monoclinic HfO2 in P21/c was studied in PBEsol, where its energy difference ΔE with respect to the Pca21 phase equals -21.44 meV/atom.